EAM (force field) run on Fe2Co (010) surface (No. 69), thickness t = 6.0 Å finished: surface energy = 1.7 J/m²